Calculations on Sb_6 cluster on hydroxylated α-Al2O3(0001) with 15.3 bridging OH groups per nm² (energetically best arrangement flat on the substrate) with r2SCAN+rVV10 (remark: the flat form isn't level) yield a minimum Sb–Sb distance within the cluster of 2.65 angstrom, a distance to the nearest surface H atom of 2.79 angstrom, a Bader charge transfer from the cluster to the support (positive when the cluster loses electrons) of 0.06 e, a net Hirshfeld spin moment of the cluster of 0.0 μB and a cluster–support adhesion energy, E_adh (gas-phase cluster fixed in the adsorbed geometry as reference, positive for binding) of 1.24 eV. Calculations on a 5-atom Sb cluster on Ru(0001), with a full layer of H in fcc hollows (lowest flat-lying form) with r2SCAN+rVV10 yield a minimum Sb–Sb distance within the cluster of 3.13 angstrom, a distance to the nearest surface Ru atom of 2.59 angstrom, a Bader charge transfer from the cluster to the support (positive when the cluster loses electrons) of 1.40 e, a net Hirshfeld spin moment of the cluster of 0.0 μB and a cluster–support adhesion energy, E_adh (gas-phase cluster fixed in the adsorbed geometry as reference, positive for binding) of 9.62 eV. Calculations on Sb_5/SiO2(101) (α-cristobalite, 2.4 OSiMe3 nm⁻², 2.4 OH nm⁻²) (energetically best arrangement flat on the substrate) with r2SCAN+rVV10 (remark: may include a change of the surface itself; the flat form isn't level) yield a minimum Sb–Sb distance within the cluster of 2.66 angstrom, a distance to the nearest surface H atom of 3.09 angstrom, a Bader charge transfer from the cluster to the support (positive when the cluster loses electrons) of 0.06 e, a net Hirshfeld spin moment of the cluster of 0.9 μB and a cluster–support adhesion energy, E_adh (gas-phase cluster fixed in the adsorbed geometry as reference, positive for binding) of 0.31 eV. With r2SCAN+rVV10, we obtain for Sb_4 on unpassivated Ge(100) p(2×2) (buckled-dimer reconstruction) (most stable structure that is 3D or stands on the surface) a minimum Sb–Sb distance within the cluster of 2.84 angstrom, a distance to the nearest surface Ge atom of 2.64 angstrom, a Bader charge transfer from the cluster to the support (positive when the cluster loses electrons) of 0.13 e, a net Hirshfeld spin moment of the cluster of 0.0 μB and a cluster–support adhesion energy, E_adh (gas-phase cluster fixed in the adsorbed geometry as reference, positive for binding) of 6.04 eV.